Calculated properties

LuSbI6 (C2), Br substituting for I (site 3 of 3), 1 in 24 by HSE06+D3(BJ) => calculated widest gap near the Fermi level 3.128 eV, calculated gap between filled and empty levels 3.128 eV